With r²SCAN with the coupling to phonons, we obtain for Ac₂PbSe (space group Cmcm) a Sommerfeld coefficient γ in r2SCAN of 10.70 mJ/(mol K²).

With r²SCAN, we obtain for NiBe2Al4 (space group Cmcm) a highest vibration at Γ, without the longitudinal shift of 500 cm⁻¹, a lowest optical vibration of 11 cm⁻¹ and a root-mean-square frequency of the vibrations of 308 cm⁻¹.

With r²SCAN+rVV10, we obtain for a (21̄1̄6)-oriented Mg₃Si₂Te₆ surface (space group R3̄) a surface energy of 0.49 J/m2.

With GLLB-SC, we obtain for magnesium oxide a theoretical excess of the least direct gap over the band gap in GLLB-SC of 0.00 eV.